Computed values

compound & symmetry & system & method & remark & effective mass of electrons [m0] & measured \\
\hline
SO2 & Aea2 & - & rev-vdW-DF2 & - & 2.51 & - \\
Br3 Cs1 Pb1 & P4/mbm & - & TASK & - & 0.27 & - \\
r-BN & - & sheared by +1.5% between the [1-100] and [11-20] axes & r2SCAN+rVV10 & - & 0.49 & - \\
moganite (SiO2) & C2/c & -1.6% biaxial strain in the (010) plane & DFT (r2SCAN) & - & 0.49 & SiO2 (amorphous): electron mass 0.5 m_e (film, tunnelling effective mass, thermally grown thin oxide, Fowler-Nordheim tunnelling) \\
C4H9N5 & C2/c & -1.5% biaxial strain in the (001) plane & rVV10 & - & 4.01 & - \\
ordered Ba0.5Sr0.5Cl2 & P4/mmm & +2.4% (110) biaxial strain, out-of-plane dimension fixed & DFT (PBEsol) & - & 0.48 & - \\
N & Immm & - & r2SCAN+D3(BJ) & - & 1.92 & - \\
NaYO2 & R-3m & - & DFT (PBEsol) & - & 0.41 & - \\
Na3 P1 S4 & Pmn21 & - & MS0 & doubtful & 1.24 & - \\
Cl4 H2 Pb2 & P21/c & - & LAK & - & 0.76 & - \\
Li8 O8 Pb1 Sn1 & Amm2 & with the lattice vectors of Li8SnGeO8 & LDA+U & - & 0.55 & - \\
La2 O5 Si1 & C2/c & +3% (001) biaxial strain, out-of-plane dimension fixed & AM05 & - & 0.79 & - \\